Computed values

Calculations on niccolite (AsNi) with DFT (r2SCAN) yield a unit-cell edge length a of 3.603 angstrom and a lattice parameter c of 5.008 angstrom. Measurements on AsNi (P63/mmc) find a = 3.6, c = 5.01 Å (AsNi type).
With DFT (r2SCAN), we obtain for the (010) surface of WP2 (Cmc21) (11.1 Å film) a work function Φ of 4.98 eV.
With DFT (PBE), we obtain for trigonal Te(0001) (4.0 Å thick) (remark: doubtful: it includes the strain energy of another functional's geometry) a surface energy of 0.50 J m⁻².
Calculations on TaTi2W3(11-20) (P3m1) (9.0 Å thick) with DFT (PBEsol) yield a surface energy of 2.75 J m⁻².